gaseous RhI3 was studied in ωB97M(2)//PBE0-D3(BJ), where its singlet–triplet splitting, E_T − E_S equals 37.9 kJ mol⁻¹ and its energy of the quintet relative to the singlet equals 59.8 kJ/mol.
Within hybrid DFT (HSE06), NbBe2 (No. 227) (r2SCAN structure) is found to have a ρ₀λ product (constant mean free path approximation) of 19.6 ×10⁻¹⁶ Ω m².
Within DFT (r2SCAN), an O atom (bonded to 1 In and 3 Zn; 2.91 Å from the defect) at an O vacancy holding one H (charge -1; as H on metal; the missing O was bonded to 4 Zn; nearest metals Zn at 1.5 Å, Zn at 1.7 Å, In at 2.1 Å, Zn at 2.7 Å and Zn at 3.3 Å) in amorphous In-Ga-Zn oxide (In:Ga:Zn = 1:1:4) (remark: such values missed their lab check; a learned potential made the glass; it may ionize in a larger cell; metals trap two of the electrons, and in HSE06 such forms are almost never as stable as charge +1; the sign means little, as η is near 1) is found to have a ¹⁷O quadrupole coupling C_Q (eQV_zz/h) of 2.82 MHz and an asymmetry η_Q of the quadrupole coupling tensor of 0.99.
Within rev-vdW-DF2, CH3NHCH2CH2N(CH3)CH3/NiSi(111) with mixed Ni/Si termination is found to have a d(N_ads–Si_surf), shortest of 2.08 Å, a largest C-N bond length inside the adsorbate of 1.50 Å and a C–C bond length in the adsorbate of 1.53 Å.
Within RPBE + transition-state theory with a kT/h prefactor, Si DB with Si_2O backbonding near the Al2O3/Si(001) interface (0.6 Å into the Si from interface 1, the upper (001) face of Si against Al2O3, total charge 0, reaction: Si-H + H2O → Si-OH + H2) (remark: one path at one site in one model; not checked against measurements) is found to have a log10 of the ZPE-corrected forward rate constant in s⁻¹ at 125 °C of -1.5, a log10 of the ZPE-corrected forward rate constant in s⁻¹ at 400 °C of 4.6, a log10 of the ZPE-corrected reverse rate constant in s⁻¹ at 125 °C of -3.0 and a log10 of the ZPE-corrected reverse rate constant in s⁻¹ at 400 °C of 3.8.
Within RPBE//r²SCAN+rVV10, the reaction Al* + 3 F* + THF(g) → Al vacancy + AlF3(THF)(g) at a top Al atom (originally bonded to 3 O and 3 F) on F-terminated α-Al2O3(0001) (15.3 F/nm²) (1.37 nm² cell) (remark: not checked against measurements) is found to have an energy of the overall reaction per atom removed of 1.20 eV.
Within DFT (LDA), a stack of MoSe2, WSe2 and MoSe2 (bottom to top) in AbA BaB AbA stacking (sites lettered from the bottom, anions in capitals, strained to a common lattice) (remark: not checked against measurements) is found to have an interlayer distance between the facing atomic planes of layers 1 and 2 from the bottom of 3.060 Å and an interlayer distance between the facing atomic planes of layers 2 and 3 from the bottom of 3.060 Å.
An O atom (bonded to 1 In, 1 Ga and 2 Zn; 2.65 Å from the defect) at an O vacancy (charge 0; the missing O was bonded to 1 In, 1 Ga and 1 Zn; nearest metals Ga at 1.4 Å, In at 1.8 Å, Zn at 2.4 Å, Zn at 3.2 Å and Zn at 3.3 Å) in amorphous In-Ga-Zn oxide (In:Ga:Zn = 1:1:2) was studied in DFT (r2SCAN) (remark: not checked against measurements; a learned potential made the glass; with the core hole its sign may differ), where its initial-state ΔBE(O 1s) vs. the O mean in the defect-free film equals 0.50 eV and its O 1s BE shift (initial state only, same atom, defective minus pristine) equals 0.25 eV.
Within LAK on r²SCAN geometries, a Zn atom (bonded to 5 O; 3.09 Å from the defect) at interstitial H (charge -1; as a hydroxyl; nearest metals Ga at 2.6 Å, Ga at 2.6 Å, Zn at 3.1 Å, Zn at 3.1 Å and Zn at 3.2 Å) in amorphous phase of InGaZnO4 (3 K/ps quench) (remark: such values missed their lab check; a learned potential made the glass; metals trap two of the electrons, and in HSE06 such forms are almost never as stable as charge +1; includes a lasting rearrangement of the glass) is found to have an electric quadrupole interaction constant C_Q(⁶⁷Zn) of 28.9 MHz.
Within LAK + Boltzmann transport with a constant mean free path, BaPdAs (No. 187) (r2SCAN structure) (remark: not checked against measurements; without dispersion, so weakly bound layers or chains may lie too far apart) is found to have a relative resistivity change in a transverse magnetic field (orbital effect, averaged over three axes, B times mean free path of 100 T nm) of 0.24 %, a relative resistivity change in a transverse magnetic field (orbital effect, averaged over three axes, B times mean free path of 1000 T nm) of 17 %, an orbital Δρ/ρ (B ∥ I, three-axis average, Bℓ = 100 T nm) of 0.12 % and an orbital Δρ/ρ (B ∥ I, three-axis average, Bℓ = 1000 T nm) of 4.0 %.
The reaction OH* + tBuCOOH → O2CtBu* + H2O (tBuCOOH = pivalic acid) on methylated amorphous SiO2 (a model of SiOCH), with 2.8 Si-CH3 and 1.4 OH per nm² (1.45 nm² cell, gas at 10 Pa) was studied in transition-state theory on ωB97M-V//r²SCAN+rVV10 (remark: r2SCAN+rVV10 missed its lab check on sticking probabilities; one patch of a glass that a learned potential made; the slab may have a lower form), where its Arrhenius E_a of the reaction from the adsorbed state at 250 °C equals 1.00 eV, its log10 of the surface reaction rate constant relative to the adsorbed state, k in s⁻¹, T = 250 °C equals 2.4, its lg(k_rev/s⁻¹), T = 250 °C equals 7.6 and its log10 of the reactive sticking probability at 250 °C equals -7.4.
Within transition-state theory on rev-vdW-DF2//r²SCAN+rVV10, MoO2Cl2 adsorbed on a full inhibitor layer of acetylacetone (enol) (bound by Hacac + NH2* → C5H7O2* + NH3; 3.4 per nm²) on amorphous Si3N4 surface with 4.3 NH2 nm⁻² and 4.3 NH nm⁻² (1.16 nm² cell, gas at 10 Pa) (remark: not checked against measurements; one patch of a glass that a learned potential made; the slab has a lower form; with estimated vibrations) is found to have a log10 θ_mol,eq (fractional, non-reactive) at 400 °C of -7.9.
Within r²SCAN+rVV10, the band of the symmetric Si-C stretch of CH3 bonded to Si (one mode per cell) at the reacting site after the step Si-H* + SiMe3(NMe2) → Si-SiMe3* + HNMe2 on Si0.5Ge0.5(100)-(2×1) with the single dangling bond of every dimer atom passivated by H (1.2 nm² cell) (remark: not checked against measurements; this method's intensities are noisy on Si and Ge, and weak ones by twofold or more; one random arrangement of the alloy; the product may have lower forms) is found to have an I_IR per cell (E ⊥ surface) of 4.3 km/mol.
the reaction AlH2(Cp)* → AlH2* + (Cp)* on Al-terminated RuAl(100) was studied in RPBE//rev-vdW-DF2 (remark: this method puts whole depositions too far uphill), where its ΔE_r (each adsorbed species calculated separately) equals 0.14 eV.
The reaction Si-N + HBr → Si-Br + H-N of one molecule with one Si-N bond in hydrogenated amorphous silicon carbonitride (SiCN:H) with 39% H (modelled as Si36N22C28H54) (at one 1.79 Å bond picked for a low product, with the attacked Si bonded to 4 N, and the leaving N to 3 Si at angles of 112° and 127° to the bond, in the product) was studied in r²SCAN+rVV10 (remark: the glass is a bond-switching model), where its distance between the attacked Si and the leaving N equals 3.17 Å, its Si–Br_mol distance at the attacked Si equals 2.29 Å, its Br(molecule)–H(transferred) distance equals 5.01 Å and its internuclear distance r from the migrating H to the leaving-group N equals 1.01 Å.
the gas-phase dissociative ionization e⁻ + CrI2 → CrI + I⁺ + 2 e⁻ was studied in PBE0-D3(BJ)//ωB97X-D3(BJ) (remark: not checked against measurements; includes a large, rough spin-orbit shift), where its thermodynamic threshold energy at 0 K equals 12.80 eV.
Within PBE0-D3(BJ)/SMD//B3LYP-D4, the aqueous cleavage of the Si-O bond of Si(OSiH3)2(OH)-OSiH3 (a cluster model of SiO2) by H2PO4⁻ (3 further explicit waters, etchant at 1 mol/L, associative path) (remark: this method missed its lab check; the change with temperature is unreliable) is found to have a log10 of the per-bond transition state theory rate in s⁻¹ at 80 °C in 1 M etchant of 2.8 and a log10 of the per-bond transition state theory rate in s⁻¹ at 160 °C in 1 M etchant of 2.6.
Within hybrid DFT (HSE06), lead substituting for aluminum in wurtzite AlN (charge +1) (remark: from a small supercell, whose images affect the defect strongly) is found to have a d_Pb–N (3 nearest N) of 2.09 Å, a force constant k of the Pb–N stretch (3 nearest N atoms) of 13.2 eV/Å², a separation between lead and its 4th closest neighboring nitrogen atom of 2.12 Å and a spring constant along the line from lead to the 4th closest nitrogen atom of 11.1 eV/Å².
the (22-41) twin–matrix interface in MoP (structure type WC) was studied in DFT (r2SCAN), where its min. Mo-Mo interatomic distance, d_min equals 2.78 Å, its closest Mo-P approach equals 2.27 Å and its min. P-P interatomic distance, d_min equals 2.65 Å.
Within DFT (r2SCAN), substitutional Cu on the Ru site in amorphous Ru70Ta30 (mean over sites) (remark: this method missed its lab check; a learned potential made the glass; sites were chosen for an easy hop of the host's atom) is found to have a vacancy-hop activation energy relative to Ru self-diffusion (migration barrier difference minus binding energy) of -0.24 eV.
The reaction C2H5O* → C2H4 + OH* at a full inhibitor layer of ethanol (bound by EtOH + OH* → C2H5O* + H2O; 5.6 per nm²) on OH-covered Cu2O(100) (5.6 bridging OH per nm²), a model for native Cu oxide (1.43 nm² cell) was studied in transition-state theory on HSE06-D3(BJ)//r²SCAN+rVV10 (remark: r2SCAN+rVV10 missed its lab check on layers' densities and losses), where its E_a(forward, 250 °C) in the Arrhenius rate law equals 2.95 eV, its log10 of the forward reaction rate constant in s⁻¹, T = 250 °C equals -14.9, its lg(k_rev/s⁻¹), T = 250 °C equals -11.0, its Arrhenius-form activation energy for release of the gaseous product from the surface at 250 °C equals 0.20 eV and its log10 k in s⁻¹ for the product desorption step at 250 °C equals 13.0.
Within DFT (PBEsol), interstitial N in a stack of amorphous Al2O3 between TiN(001) electrodes (1.7 Å from the electrode's outer plane at interface 1, 8.6×10¹³ per cm²) (remark: one site in one model) is found to have an electrons donated by the defect to the electrode (Bader) of -1.51 and a Bader partial charge of N of -1.78 e.
V_O in amorphous In-Zn-O (In:Zn = 2:1 at. ratio) (168-atom sample no. 6) was studied in DFT (r2SCAN) (remark: a learned potential made the glass; not checked against measurements; the RPA puts such levels lower in energy; the neutral vacancy may ionise in a larger cell), where its energy separation E_C − E_T for the +2/0 transition between the lowest-energy sites of the two charge states equals -0.48 eV.
a vacuum-separated Hf0.5Zr0.5O2 (001) slab containing 6 cation layers and constructed from the monoclinic structure (space group P21/c) (Hf and Zr in alternate planes, with 1 × (O replaced by 2 Cl) on each face per 27 Å² cell) was studied in r²SCAN+rVV10 (remark: not checked against measurements), where its surface stress f_xx (x along the 5.11 Å cell edge, tensile > 0) equals -0.08 N/m, its surface stress σ_s perpendicular to the 5.11 Å cell vector (negative if compressive) equals -3.88 N/m and its magnitude of the surface shear stress along the 5.11 Å cell edge equals 1.59 N/m.
Within LAK + Boltzmann transport with a constant relaxation time, LuCuAs2 (No. 129) (r2SCAN structure) (remark: the same calculation in r2SCAN missed its lab check on Hall coefficients for a constant mean free path; the mean Hall coefficient's sign depends on the scattering that is assumed; so anisotropic that a polycrystal's value can lie far from the mean) is found to have a low-field ordinary Hall constant at 295 K for a field applied along the a direction (positive if hole-like) of -10.5 ×10⁻¹⁰ m³/C, a low-field ordinary Hall coeff. (295 K, B ∥ c, n-type negative) of 0.405 ×10⁻¹⁰ m³/C and an orientationally averaged weak-field ordinary Hall coefficient at 295 K of -6.88 ×10⁻¹⁰ m³/C.
C on O's site in HfO2 (Pca21) (charge +3, spin 1/2, on the O site with 4 Hf at a mean 2.18 Å, about C1 symmetry, nucleus: O with 4 Hf at 2.11 to 2.33 Å, 2.71 Å from the atom with the most spin) was studied in hybrid DFT (HSE06) (remark: the electron may be partly the host's own), where its ¹⁷O principal hyperfine coupling constant (smallest in magnitude) equals -14.0 MHz, its ¹⁷O A-tensor eigenvalue of intermediate magnitude equals -14.2 MHz, its principal component of A(¹⁷O) with the largest absolute value equals -31.0 MHz and its core contribution to the ¹⁷O Fermi contact term equals 4.19 MHz.
Within DFT (r2SCAN), a Zn atom (bonded to 4 O; 2.67 Å from the defect) at interstitial H (charge -1; as a hydroxyl; nearest metals Ga at 2.4 Å, Zn at 2.4 Å, Zn at 2.7 Å, Zn at 3.1 Å and Zn at 3.2 Å) in amorphous oxide of Ga and Zn in the atomic ratio 1:1 (remark: not checked against measurements; a learned potential made the glass; metals trap two of the electrons, and in HSE06 such forms are almost never as stable as charge +1; includes a lasting rearrangement of the glass; without the cell's charged background, about 0.2 eV higher per unit of positive charge; with the core hole its sign may differ) is found to have an initial-state ΔBE(Zn 1s) vs. the Zn mean in the defect-free film of 0.22 eV and a Zn 1s BE shift (initial state only, same atom, defective minus pristine) of -0.07 eV.
AbA/BaB/AbA/BaB-stacked 4-layer WSe2 (sites lettered from the bottom, anions in capitals) was studied in DFT (LDA) (remark: not checked against measurements), where its calculated band-gap energy equals 0.98 eV.
Within HSE06-D3(BJ)//r²SCAN+rVV10, the ligand transfer F* + Si(CH3)4 → CH3* + SiF(CH3)3, which hands CH3 to a top Ga atom (originally bonded to 3 F and 2 O) on (010) surface of fluorinated β-Ga2O3, 11.6 F atoms/nm² (1.37 nm² cell) (remark: not checked against measurements; the product has a lower form; the surface is metastable, as it has a lower form) is found to have a reaction energy at infinite separation of both reactants and products of 0.02 eV and a desorption energy of the volatile product of 1.58 eV.
The oxygen self-interstitial neighboring the oxygen self-interstitial in monoclinic ZrO2 (No. 14) (charge +1, spin 1/2, about C1 symmetry, nucleus: Zr with 8 O at 2.10 to 2.28 Å, 2.22 Å from the atom with the most spin) was studied in DD-PBE0 on HSE06 geometries (remark: the isotropic part lacks core polarization), where its ⁹¹Zr dipolar hyperfine term T (A∥ = a_iso + 2T) equals -0.30 MHz.
Within DD-PBE0 on r²SCAN geometries, an extra Ca atom in OSG (SiCOH) with a methyl group on every Si (charge +2, mean over cells) (remark: not checked against measurements; the glass is a bond-switching model; a saddle is unconfirmed) is found to have a migration energy barrier to a distance of 10 Å, referenced to the lowest site of 1.85 eV.
Within r²SCAN+rVV10, tetragonal P42/nmc ZrO2 with Ga and V substituting 6.25% and 6.25% of the cations, respectively (stress-free, one quasi-random Zr28Ga2V2O64 cell) (remark: the tetragonal cell is distorted, and is tetragonal only on average) is found to have an effective coordination number (ECN) of Ga of 4.9, a mean interatomic distance from Ga to its bonded neighbors of 1.935 Å, an effective coordination number (ECN) of Zr of 6.5, a mean interatomic distance from Zr to its bonded neighbors of 2.143 Å, an effective coordination number (ECN) of V of 4.0 and a mean interatomic distance from V to its bonded neighbors of 1.735 Å.